DFT-r2SCAN gives the (10-1) ordered NiGe$_{0.75}$Si$_{0.25}$ surface (space group No. 6) (top layer Ge, then Ge and Ni) an E$_{vac}$ − E$_{F}$ of 4.92 eV.

DFT-r2SCAN gives the (10-11) surface of Ti2W5 (space group R-3m) (ending in Ti over W) an E$_{vac}$ − E$_{F}$ of 3.82 eV.

DFT-r2SCAN gives the (100) PtNiSi$_{2}$ surface (space group No. 11) (top layer a half layer of Si, then Si and 2 Ni) an E$_{vac}$ − E$_{F}$ of 4.79 eV.

DFT-r2SCAN gives the (11-22) Zr$_{5}$Ge$_{3}$N surface (space group No. 193) (top layer Ge, then 2 Zr) an E$_{vac}$ − E$_{F}$ of 3.61 eV.

DFT-r2SCAN gives the (010) V$_{3}$La$_{5}$O$_{7}$S$_{6}$ surface (space group No. 59) (top layer LaVOS$_{2}$, then O) an E$_{vac}$ − E$_{F}$ of 3.85 eV.

DFT-r2SCAN predicts that the (20-1) Cr$_{4}$As$_{3}$ surface (space group No. 8) (top layer As, then Cr) has an E$_{vac}$ − E$_{F}$ of 4.75 eV.

DFT-r2SCAN gives the (100) In$_{4}$AuRh surface (space group No. 123) (top layer RhIn$_{2}$, then AuIn$_{2}$) an E$_{vac}$ − E$_{F}$ of 4.40 eV.

r2SCAN+rVV10 gives the (001) Y$_{5}$SbTe$_{5}$ surface (space group No. 12) (top layer YTe, then YTe and YSb) an E$_{vac}$ − E$_{F}$ of 2.77 eV.

DFT-r2SCAN gives the (111) antiperovskite InNi$_{3}$N surface (top layer N, then Ni$_{3}$In) an E$_{vac}$ − E$_{F}$ of 4.91 eV.

DFT-r2SCAN predicts that the (100) FeSb$_{2}$O$_{6}$ surface (space group No. 136) (top layer 3 O, then FeSb$_{2}$) has an E$_{vac}$ − E$_{F}$ of 5.83 eV.

DFT-r2SCAN predicts that the (001) surface of Y2PdAu (space group P21/m) (ending in Y over Au) has an E$_{vac}$ − E$_{F}$ of 2.63 eV.

DFT-r2SCAN gives the (001) surface of BaCa14Mg (space group Amm2) (ending in 4 Ca over 4 Ca and 4 Ca) an E$_{vac}$ − E$_{F}$ of 2.87 eV.

DFT-r2SCAN gives the (01-12) Zn$_{2}$Au$_{2}$MgBa surface (space group No. 164) (top layer Au, then BaMgZn$_{2}$) an E$_{vac}$ − E$_{F}$ of 3.14 eV.

r2SCAN+rVV10 gives the (100) surface of Pr4Bi3 (space group I-43d) (ending in half a plane of Bi over 2 Pr) an E$_{vac}$ − E$_{F}$ of 3.37 eV.

DFT-r2SCAN predicts that the (111) surface of Ni2TaGa (space group Fm-3m) (ending in Ni over Ta) has an E$_{vac}$ − E$_{F}$ of 4.68 eV.

DFT-r2SCAN predicts that the (101) Ni$_{3}$FeCa$_{2}$Ge$_{4}$ surface (space group No. 115) (top layer FeGe, then NiGe) has an E$_{vac}$ − E$_{F}$ of 4.59 eV.

DFT-r2SCAN gives the (110) Sn$_{2}$Ni$_{4}$Ca surface (space group No. 140) (top layer Sn, then 2 Ni) an E$_{vac}$ − E$_{F}$ of 4.49 eV.

DFT-r2SCAN gives the (010) Ti$_{4}$MgN$_{5}$ surface (space group No. 71) (top layer Ti4MgN5, then Ti4MgN5) an E$_{vac}$ − E$_{F}$ of 2.75 eV.

r2SCAN+rVV10 predicts that the (0001) ordered MoTe$_{0.5}$SeS$_{0.5}$ surface (space group No. 156) (top layer S, then Mo, S and Te) has an E$_{vac}$ − E$_{F}$ of 5.14 eV.

DFT-r2SCAN predicts that the (201) ordered Ta$_{0.75}$Nb$_{0.25}$C surface (space group No. 65) (top layer Ta$_{3}$NbC$_{4}$, then Ta$_{3}$NbC$_{4}$) has an E$_{vac}$ − E$_{F}$ of 3.57 eV.

DFT-r2SCAN predicts that the (0001) surface of CaZnSn (space group P63mc) (ending in Ca over Sn) has an E$_{vac}$ − E$_{F}$ of 2.49 eV.

DFT-r2SCAN gives the (100) surface of Ba4Cu3Ge20 (space group Pm-3n) (ending in half a plane of Ge over 6 Ge) an E$_{vac}$ − E$_{F}$ of 4.71 eV.

DFT-r2SCAN gives the (100) AuLi$_{3}$ surface (space group No. 225) (top layer a half layer of Li, then LiAu) an E$_{vac}$ − E$_{F}$ of 2.77 eV.

DFT-r2SCAN gives the (101) Zn$_{12}$Er surface (space group No. 139) (top layer Zn, then 4 Zn) an E$_{vac}$ − E$_{F}$ of 4.44 eV.